DFT results

Zn₃Ca₅ (Fmmm) by HSE06 hybrid DFT -> density of states within about 0.4 eV of the Fermi level 0.668 states/eV per atom
Al₄PAsSb₂ (P3m1), (112̄0) facet, slab thickness = 4.1 Å by HSE06 hybrid DFT -> theoretical band gap 2.4 eV
diamond-cubic germanium by HSE06 hybrid DFT -> theoretical widest gap near the Fermi level 0.985 eV, theoretical gap between filled and empty levels 0.985 eV
InAl2GaP3Sb (Pm) by r2SCAN meta-GGA -> density 3.960 g/cm³, mean distance to the nearest neighbour 2.427 Å, lattice constant a 7.025 Å, lattice constant b 4.068 Å, lattice constant c 7.053 Å, β of the conventional cell 109.5 °
Sr2LaRh (R3m), (11-20) surface, 4.1 Å film by DFT (PBEsol) (remark: doubtful: the cells may differ in a second way, such as a distortion that only some of them made, so their differences needn't come from the stated change) -> surface energy 0.4 J/m²
Zn₄Pt₅Sc (P4/mmm), (110) facet, slab thickness = 8.2 Å by HSE06 hybrid DFT (remark: doubtful: it includes the strain energy of another functional's geometry) -> surface energy 1.6 J/m²
Pb4CdS3Se2 (R3m), (11-20) surface, 4.2 Å film by HSE06 hybrid DFT -> theoretical band gap 2.5 eV
cuprite cuprous oxide, Ru replacing Cu, 1 out of 16 by PBEsol+U -> net spin moment of the cell 2.97 μB, largest spin moment on one atom 1.808 μB